## Cr-Fe-Ni compound CrFe2Ni (I-4m2, no. 119)
DFT-r2SCAN results
net magnetic moment μ: 0.73 Bohr magnetons per atom